Simulation summary

Compound & Symmetry & System & Functional & Effective mass of electrons [m0] \\
\hline
Ba2ZnP2 & Ibam & carriers: both & HSE06 with spin-orbit coupling where it matters & 0.51 \\
BeGaNS & Pca2$_1$ & - & HSE06 with spin-orbit coupling where it matters, over all directions & 0.34 \\
SrZnO2 & I-4m2 & - & HSE06 with spin-orbit coupling where it matters, over all directions & 0.36 \\
HfS$_2$ & P6$_3$/mmc & - & HSE06 with spin-orbit coupling where it matters, over all directions & 0.92 \\
ZnIn$_2$O$_2$F$_4$ & P4$_2$/mnm & - & r2SCAN+rVV10, without spin-orbit coupling, over all directions & 0.33 \\
LiBeSb & P6$_3$mc & - & HSE06 with spin-orbit coupling where it matters & 0.40 \\
HgGa$_2$Si$_4$Se$_2$ & P6$_3$/mmc & carriers: electrons & HSE06 with spin-orbit coupling where it matters, over all directions & 0.39 \\
AlSiS & R-3m & - & HSE06 with spin-orbit coupling where it matters, over all directions & 0.59 \\
ordered In$_{0.5}$Ga$_{0.5}$F$_3$ & R-3 & - & HSE06 with spin-orbit coupling where it matters, over all directions & 0.51 \\
PbZr$_2$SnSe$_6$ & R-3 & - & r2SCAN, without spin-orbit coupling, over all directions & 1.47 \\
triclinic KSbO(OH)₄ & P1̄ & - & r2SCAN, without spin-orbit coupling, over all directions & 0.49 \\
Ba$_3$AlSb$_3$ & Cmce & - & HSE06 with spin-orbit coupling where it matters, over all directions & 0.58 \\
CuAu$_3$Ga$_2$Al$_2$Te$_8$ & P-4 & - & r2SCAN, without spin-orbit coupling, over all directions & 0.07 \\
thortveitite-type Mg$_2$As$_2$O$_7$ & - & - & r2SCAN, without spin-orbit coupling, over all directions & 0.43 \\
HfSn$_2$S$_4$ & Pnma & carriers: electrons & HSE06 with spin-orbit coupling where it matters, over all directions & 0.69 \\
MgZnSi$_2$As$_4$ & I-4 & - & r2SCAN, without spin-orbit coupling, over all directions & 0.37 \\